DFT results

1. Ga₂NP (Pmma): HSE06+D3(BJ) (remark: doubtful: it includes the strain energy of another functional's geometry) formation energy -0.09 eV/atom
2. ZrGa₆ (Fm3̄m): PET-MAD-S 1.6 (machine-learned potential) formation energy -0.28 eV/atom
3. GaBr₂I (P6₃/mmc): DFT (PBEsol) (remark: doubtful: it relaxed to a cell whose proportions differ from the given one's by over 8%) formation energy -0.43 eV/atom
4. Ca3CrN3 (Cmcm): PET-OMat-S (machine-learned potential) formation energy -0.98 eV/atom
5. In₅Ga₂P₆As (R3m): r2SCAN meta-GGA (remark: doubtful: it includes the strain energy of another functional's geometry) formation energy -0.37 eV/atom
6. ScGa₃Al₃Sb₇ (R3m): PET-OMat-S+D3(BJ) (machine-learned potential) formation energy -0.10 eV/atom
7. RbLiZrF6 (P312): WC (remark: doubtful: it includes the strain energy of another functional's geometry) formation energy -3.40 eV/atom
8. Sr₂Mg₂SiSn (P2₁/m): PET-OMAD-S (machine-learned potential) formation energy -0.51 eV/atom
9. Ga3S4 (C2/m): r2SCAN+D4 formation energy -0.66 eV/atom
10. WMo₃S₂Se₄Te₂ (P3m1): r2SCAN+D3(BJ) (remark: doubtful: it includes the strain energy of another functional's geometry) formation energy -0.63 eV/atom
11. CsCl-type uranium antimonide: SevenNet-l3i5 (machine-learned potential) formation energy -0.20 eV/atom; vs expt.: USb (Fm-3m): formation enthalpy -138.5 kJ/mol (298.15 K, direct reaction calorimetry)
12. ordered Ta₀.₅Nb₀.₅Te₂ (R3m): HSE06+D3(BJ) formation energy -0.49 eV/atom
13. NbPt (P4/nmm): DFT (PBEsol) formation energy -0.55 eV/atom
14. CuCr₂S₄ (copper thiochromite) (P2/m): SCAN (remark: doubtful: it includes the strain energy of another functional's geometry) formation energy -0.83 eV/atom
15. CrFBr2 (Immm): rev-vdW-DF2 formation energy -1.56 eV/atom
16. In3GaBP5 (R3m): DFT (PBEsol) formation energy -0.04 eV/atom
17. TiCo4Ni (F-43m): mBEEF (remark: doubtful) formation energy -0.15 eV/atom
18. MgY₂Ag (Amm2): DFT (PBEsol) formation energy -0.13 eV/atom
19. SnCd₅SeTe₅ (Pm): PET-OMat-S (machine-learned potential) formation energy -0.35 eV/atom
20. AlInSe₃ (R3m): r2SCAN meta-GGA (remark: doubtful: it includes the strain energy of another functional's geometry) formation energy -0.79 eV/atom
21. NbPt₂SSe₅ (P3m1): r2SCAN+D3(BJ) formation energy -0.60 eV/atom
22. NiIr₂Si₂ (P3̄m1): PET-OMat-S (machine-learned potential) formation energy -0.57 eV/atom
23. Rh2Co8Ni (C2/m): HSE06 hybrid DFT (remark: doubtful: it includes the strain energy of another functional's geometry) formation energy -0.18 eV/atom
24. Y2CuAgSe4 (C2/m), C2/m order with 0% unlike pairs: r2SCAN meta-GGA formation energy -1.42 eV/atom
25. CaSc₂FeO₆ (R3̄): SCAN (remark: doubtful: it includes the strain energy of another functional's geometry) formation energy -2.96 eV/atom
26. AsS₂ (Pa3̄): RPA@r2SCAN (remark: doubtful: it includes the strain energy of another functional's geometry) formation energy 0.18 eV/atom
27. PdAu₂Zn₂ (R3̄m): HSE06 hybrid DFT (remark: doubtful: it includes the strain energy of another functional's geometry) formation energy -0.39 eV/atom
28. Nb₂Sn₃S₂Se₈ (P3m1): HSE06 hybrid DFT (remark: doubtful: it includes the strain energy of another functional's geometry) formation energy -0.56 eV/atom
29. Ga₇N₂P₅ (I4̄m2): SG4 formation energy -0.25 eV/atom
30. Ta₇Pt (I4/mmm): DFT (PBEsol) formation energy -0.20 eV/atom
31. RbCrTe₂O₈ (P3̄): HSE06 hybrid DFT formation energy -1.29 eV/atom
32. TiMnFe2Ir2Al2 (I-4): DFT (PBEsol) formation energy -0.56 eV/atom